Computed values

formula	symmetry	system	functional	remark	result
ScPtAgIn	-	(110)-cut slab, ca. 12 Å thick, outermost silver exchanged for gold	MS0	-	vacuum work function 4.27 eV
monoclinic Ba2Pt2In	C2/c	-	r2SCAN	-	average volume per atom 27.6 Å3/atom
InTe	Fm-3m	Ta substituting for In, 1 in 16	r2SCAN	-	unit-cell edge length a 6.240 Å; average bond length at the dopant site (6 nearest neighbors) 2.816 Å; relative change in volume per atom 0.608 %
TiAu	-	(100)-cut slab, ca. 14 Å thick, outermost gold exchanged for platinum	SOGGA	-	density of states N(E) averaged over approximately EF ± 0.2 eV 1.320 states/eV per atom; electron spin polarization in an energy window around EF 1.81 %; maximum atom-resolved spin moment 0.358 Bohr magnetons
SrInAlGe2	P3m1	(11-20) surface, 4.4 Å film	HSE06	-	theoretical Eg (direct) 0.879 eV
tetragonal SrPtNiGa2	P4/nmm	neutral vacancy on the Ni sublattice, 30-atom simulation cell	r2SCAN	-	density of states N(E) averaged over approximately EF ± 0.4 eV 0.479 states/eV per atom
Ga6P5Sb	P3m1	-	HSE06	-	theoretical widest gap in the density of states around EF 0.311 eV; theoretical energy separation between the highest filled and lowest empty states 0.311 eV
monoclinic ZrTiSe2Te2	Pm	2D form, 1 layer thick	vdW-DF2	doubtful	density of states N(E) averaged over approximately EF ± 0.2 eV 0.276 states/eV per atom
orthorhombic Fe5Pt4Ni7	Pmmm	-	r2SCAN	-	unit-cell edge length a 3.664 Å; b-axis lattice constant 3.671 Å; unit-cell parameter c 14.71 Å
(10-10) hexagonal EuHgPb surface	P63mc	slab thickness = 8.6 Å	HSEsol	-	vacuum work function 4.18 eV
SnGe2Si3N8	R-3m	As substituting for N (next to 1 Ge and 3 Si), 1 in 16	r2SCAN	-	unit-cell edge length a 5.792 Å; unit-cell parameter c 14.71 Å; average bond length at the dopant site (4 nearest neighbors) 2.254 Å; relative change in volume per atom 6.143 %
trigonal Bi3Te2Se	P-3m1	Mo-on-Bi substitution (site 2 of 3), sublattice concentration 1/18	HSE06	-	theoretical energy separation between the highest filled and lowest empty states 0.000 eV; net spin magnetic moment per cell 3 Bohr magnetons; maximum atom-resolved spin moment 2.455 Bohr magnetons
cubic YZr3N4	Pm-3m	Ta-on-Zr substitution, sublattice concentration 1/12	r2SCAN	-	ΔE_sub 2.11 eV
orthorhombic YCuMnTe3	Cmcm	2D form, 1 layer thick	HSE06	doubtful	theoretical E_gap 0.43 eV
monoclinic Ir2Pt6GeSi7	Pm	neutral vacancy on the Pt sublattice (site 3 of 6), 32-atom simulation cell, with respect to the elemental phases	r2SCAN+D3(BJ)-ATM	doubtful: it includes the strain energy of another functional's geometry	defect formation energy 1.81 eV
tetragonal molybdenum digermanide	-	As-on-Ge substitution, sublattice concentration 1/18	r2SCAN+SOC	-	density of states N(E) averaged over approximately EF ± 0.4 eV 0.222 states/eV per atom